First-principles data

When a Si vacancy near the interface of pseudomorphic Si0.5Ge0.5 on Si(001) (2.0 Å into the Si from interface 1, at a site bonded to 4 Si) is calculated with HISS (remark: one site in one model; a nearby site is lower; a lower state of another sort isn't counted; the same calculation in HSE06 missed its lab check), the U_eff = E(q+1) + E(q−1) − 2E(q) at q = +1 is 0.17 eV, the U_eff = E(q+1) + E(q−1) − 2E(q) at q = 0 is 0.56 eV and the U_eff = E(q+1) + E(q−1) − 2E(q) at q = -1 is 0.24 eV.
We ran r²SCAN+rVV10 on ZnO (wurtzite), Be content 25% of cation sites ((0001) film at -1% biaxial strain, one quasi-random Zn36Be12O48 cell, uniform polarization reversal through the layered hexagonal structure) (remark: not checked against measurements) and found that its ferroelectric switching barrier is 266.8 meV per formula unit, its ΔE(reversed − initial), same dopant site occupancy is -3.4 meV per formula unit and its ferroelectric polarization Ps along c, half of the total reversal 2P_s is 96.7 μC cm⁻².
We ran ωB97M-V//r²SCAN+rVV10 on SiHCl3 on an unsupported h-BN monolayer (coverage 0.74 per nm², intact) (remark: not checked against measurements) and found that its E_ads (negative for stable adsorption) is -0.42 eV.
When perovskite BaZrO3 with 1 La for Ba and 1 Li for Ba in 8 formula units (lowest arrangement found, stress-free, space group Pm, pseudocubic axes a ≤ b ≤ c) is calculated with PBEsol on r²SCAN+rVV10 geometries (remark: this method missed its lab check), the a-axis high-frequency permittivity ε∞ is 4.90, the electronic dielectric constant ε∞ along b is 4.89 and the high-frequency relative permittivity parallel to the c axis is 4.86.
When layered hexagonal GaN doped with 33.3 cat% Lu, held flat (clamped to the wurtzite phase's (0001) plane at +3% biaxial strain, one quasi-random Ga32Lu16N48 cell) is calculated with DFT (LDA) (remark: not checked against measurements), the unit-cell parameter a is 3.427 Å and the unit-cell dimension along the c axis is 4.709 Å.
We ran RPBE//rev-vdW-DF2 on HCO(ads) on PF3-precovered Mo(110) with a PF3 areal density of 3.6 × 10^14 cm⁻² (1.12 nm² cell) (remark: the same calculation in rev-vdW-DF2 missed its lab check on clean surfaces) and found that its energy of formation from CH4(g), H2O(g) and H2(g) is 0.89 eV and its weakening of adsorption relative to the clean surface (positive if weaker) is -0.07 eV.
When the Al_Ge-P_Ge associate in alpha-quartz GeO2 (charge 0, C1 symmetry, local vibrational mode: the 12th highest of 12, in a phonon gap) is calculated with DFT-r2SCAN (remark: its lab check passed, but had no case like this; may lie within the host's longitudinal optical band), the ω_harm is 339 cm-1.
When the second intermediate on the aqueous pathway in which H2O2 keeps its O-O bond while breaking the Nb-O bond of the NbO(OH)2-ONbO(OH)2 cluster representing Nb2O5 (3 further explicit waters, etchant at 1 mol/L, a path on which the metal first binds the new group; at this point: with the bond whole and a new group other than water on the metal) is calculated with ωB97M-V/SMD//B3LYP-D4, the Wiberg bond index of the Nb–O bond to the leaving group is 0.23.
When the reactant complex of the gas-phase abstraction Al(N(CH3)2)3 + CH3 → Al(CH3NCH2)(N(CH3)2)2 + CH4 (doublet) is calculated with PW6B95-D3(BJ)//ωB97X-D3(BJ) (remark: not checked against measurements), the H_rel (298 K, separated reactants as zero) is -103.8 kJ mol⁻¹.
We ran one-shot HSE06 on r²SCAN+rVV10 orbitals and geometries on a free-standing (0001) film of 4 cation layers cut from hexagonal (P-3m1) La2O3 (indexed on a 3.9 × 3.9 × 6.1 Å cell, 2×2 cell, with 1 H2O taken up on each face per 53 Å² cell) (remark: not checked against measurements; it may have no barrier to the lower form; sensitive to the arrangement of H; only metastable; the k-mesh can miss a band edge) and found that its VBM depth below the mean vacuum level of the two faces is 5.76 eV, its electron affinity averaged over both surfaces is 1.04 eV and its computed bandgap energy (counting any surface states) is 4.72 eV.
We ran PBEsol on HSE06 geometries on Rh on Mg's site in MgO (Fm-3m) (charge 0, spin 1/2, about D4h symmetry, nucleus: Mg with 6 O at 2.09 to 2.10 Å, 4.22 Å from the atom with the most spin, mean of 4 alike) and found that its magnesium-25 quadrupole coupling constant eQV_zz/h is 1.34 MHz and its net spin within the atom's Voronoi cell is 0.001 electrons.
When the reaction C6H6* → cyclo[CCHCHCHCHCH]* + H* on Mo/Si-terminated tetragonal MoSi2(110) is calculated with harmonic transition-state theory on RPBE//rev-vdW-DF2 (remark: the reactant is unbound in this method, so this means little), the log10 kf(200 °C) in s⁻¹ is 0.7, the log10 kf(300 °C) in s⁻¹ is 2.6 and the log10 kf(400 °C) in s⁻¹ is 3.9.